DFT results

PBEsol on HSE06 geometries run on aluminium nitride, Fe_{Al} center, charge +1, spin 2, about C3v symmetry, nucleus: Al with 4 N at 1.87 to 1.95 Å, 3.12 Å from the atom with the most spin, mean of 3 alike finished: quadrupole coupling constant C_Q(²⁷Al) = 6.01 MHz, spin density integrated over the atom's Voronoi cell = 0.011 electrons
HSE06 run on theta-aluminum(III) oxide [C2/m], H_{i}-H_{i} pair, charge +1, spin 1/2, about C1 symmetry, nucleus: Al with 6 O at 1.85 to 2.01 Å, 3.99 Å from the atom with the most spin (remark: this charge is never the stable one) finished: quadrupole coupling constant C_Q(²⁷Al) = 3.21 MHz, η = 0.39, spin density integrated over the atom's Voronoi cell = 0.005 electrons, s-projected spin magnetization within the atom's PAW sphere = 0.002 electrons, p-projected spin magnetization within the atom's PAW sphere = 0.002 electrons, atomic d spin population ρ_d (PAW sphere) = 0.001 electrons